DFT results

cubic Cu4 La1 Zn1 (F4̄3m, No. 216) was studied in LDA, where its density of states within about 0.2 eV of the Fermi level equals 0.485 states/eV per atom. monoclinic Au3 Bi1 Se4 (C2/m, No. 12) was studied in r²SCAN, where its density of states within about 0.2 eV of the Fermi level equals 0.240 states/eV per atom. Within WC, ZrMg2Ga (I4/mmm) (on the lattice of ZrIn2Ga) is found to have a density of states within about 0.2 eV of the Fermi level of 1.059 states/eV per atom and a mean Fermi velocity of 3.120 10⁵ m/s. Pd2CuSn4 (R-3m) (+1.6% biaxial strain in the (10-10) plane) was studied in HSE12, where its density of states within about 0.2 eV of the Fermi level equals 0.275 states/eV per atom, its energy relative to the unstrained cell equals 4.110 meV/atom and its mean in-plane stress, positive in tension equals 1.980 GPa.